Simulation summary

monoclinic Zn3Cd2I8 (space group P21/m, monoclinic) was studied in DD-r2SCANH with spin-orbit coupling, where its calculated band gap Eg equals 3.81 eV.
Within DFT-HSE06, tetragonal Ga2Ca3Te2O12 (space group I41/acd, tetragonal) is found to have a calculated band gap Eg of 4.23 eV.
trigonal SiB5CP5 (space group P3m1, trigonal) was studied in TASK, where its calculated band gap Eg equals 1.08 eV.
hexagonal Be7Os5Sm6 (space group P63/mcm, hexagonal) was studied in DFT-r2SCAN (remark: 4f levels left out), where its calculated band gap Eg equals 0.00 eV.
Within HSE06+D3, triclinic GaBiF8 (space group P-1, triclinic) is found to have a calculated band gap Eg of 5.07 eV.
monoclinic ScNdSrGeO6 (space group Pc, monoclinic) was studied in DFT-r2SCAN (remark: 4f levels left out), where its calculated band gap Eg equals 4.94 eV.
rhombohedral AlGaLa2O6 (space group R-3, rhombohedral) was studied in DFT-HSE06, where its calculated band gap Eg equals 5.76 eV.
hexagonal AlGa6Zn3Ge3N13 (space group P63, hexagonal) was studied in DFT-HSE06, where its calculated band gap Eg equals 2.81 eV.
Within DFT-HSE06, In3AlO6 (space group Pnma) is found to have a calculated band gap Eg of 2.97 eV.
Within DFT-HSE06, monoclinic Sn2Zn2Sb3As (space group C2, monoclinic) is found to have a calculated band gap Eg of 0.46 eV.
Within DFT-r2SCAN, trigonal W7KN12 (space group P-31m, trigonal) is found to have a calculated band gap Eg of 0.00 eV.
monoclinic HgOS (space group P21, monoclinic) was studied in DFT-HSE06, where its calculated band gap Eg equals 1.94 eV.